First-principles data

When NaMn2CrO6 (Cm) is calculated with r2SCAN+rVV10, the bulk modulus is 73 GPa.

When Cs4NiO5 (C2/m) is calculated with r2SCAN+U, the density is 4.40 g/cm³ and the energy above competing phases is 50 meV/atom.

We ran r2SCAN+D4 on BrCl2O3Y3 (Cmme) and found that its net moment is 0.00 μB per atom.

We ran HSE on CaO6PtSn2 (Cmmm) and found that its net moment is 0.00 μB per atom.

We ran r²SCAN on Fe2SiTi (P4/mmm) and found that its net moment is 0.00 μB per atom.

When BaH3N (C2/m) is calculated with r²SCAN, the volume is 15.4 Å³ per atom.

We ran r²SCAN on K3O12U4 (P4mm) and found that its density is 6.73 g/cm³, its energy above competing phases is 19 meV/atom and its cohesive energy is 6.28 eV/atom.

When H4Si (C2/c) is calculated with r2SCAN+D3, the volume is 12.4 Å³ per atom.

When BaCrS2 (P4/nmm) is calculated with r2SCAN+rVV10, the largest atomic moment is 3.28 μB, the magnetisation is 0.00 T, the size of the spin polarisation at Fermi level is 0.0 % and the lead of parallel spins over the best other order is -5 meV per magnetic atom.

When AcNiO2F (I4/mcm) is calculated with r2SCAN+U, the density is 8.70 g/cm³ and the energy above competing phases is 165 meV/atom.

We ran r2SCAN+rVV10 on TlHg2SbTe4 (R-3m) and found that its volume is 34.2 Å³ per atom.

We ran r2SCAN+rVV10 on AsGeSb3Te4 (P3m1) and found that its volume is 29.3 Å³ per atom.

When CsFeO2 (I-42d) is calculated with PBE0, the theoretical least direct gap is 5.66 eV and the density is 4.94 g/cm³.

When PtRh2Te4 (R-3m) is calculated with r2SCAN+rVV10, the net moment is 0.00 μB per atom.

When Ir4LaPb (F-43m) is calculated with r²SCAN, the shear modulus is 17 GPa and the Young's modulus is 49 GPa.

When F3LiV (R-3) is calculated with HSE, the largest atomic moment is 2.25 μB, the magnetisation is 0.00 T and the lead of parallel spins over the best other order is -90 meV per magnetic atom.

We ran r2SCAN+rVV10 on Cs2CrTiCl6 (C2/m) and found that its theoretical least direct gap is 0.42 eV.

We ran r2SCAN+rVV10 on 9R-BaMnO3 and found that its energy of formation is -2.70 eV per atom.

When AsCoFe3 (R3m) is calculated with r²SCAN, the energy of formation is -0.02 eV per atom.

When B6HfTi2 (P6/mmm) is calculated with r²SCAN, the density is 6.97 g/cm³, the energy above competing phases is 11 meV/atom, the cohesive energy is 6.96 eV/atom and the states at Fermi level is 0.12 per eV per atom.

When AlPt2Sc (Fm-3m) is calculated with r²SCAN, the density is 11.98 g/cm³, the energy above competing phases is 80 meV/atom, the cohesive energy is 5.93 eV/atom and the states at Fermi level is 0.42 per eV per atom.

We ran r²SCAN on GdInPt4 (F-43m) (remark: the magnetic order is undecided) and found that its net moment is 1.18 μB per atom.

We ran HSEsol on AuMgRbS2 (Cmme) and found that its theoretical band gap is 2.93 eV.

We ran r2SCAN+rVV10 on As5Cs2K3Zn5 (Amm2) and found that its energy of formation is -0.56 eV per atom.

When Be2GeO4 (I-42d) is calculated with r²SCAN, the density is 4.24 g/cm³, the energy above competing phases is 64 meV/atom and the cohesive energy is 5.69 eV/atom. In the lab, Be2GeO4 (R-3) shows a density of 3.868 g/cm³.

When Al3FeGd2 (R-3m) is calculated with r²SCAN, the energy of formation is -0.41 eV per atom.

We ran r²SCAN on NaO3Re (P21/c) and found that its energy of formation is -1.82 eV per atom.

When CCrGaMn (P63mc) is calculated with r²SCAN, the theoretical band gap is 0.00 eV.

When MgSb2SiZr2 (P-4m2) is calculated with r²SCAN, the density is 5.97 g/cm³, the cohesive energy is 4.22 eV/atom and the states at Fermi level is 0.626 per eV per atom.

When K2NbTlPo4 (I-42m) is calculated with r2SCAN+rVV10, the theoretical band gap is 1.03 eV.

When F6HfNi (Fm-3m) is calculated with r2SCAN+U, the volume is 15.9 Å³ per atom.

When ZnPo (F-43m) is calculated with HSEsol, the net moment is 0.00 μB per atom.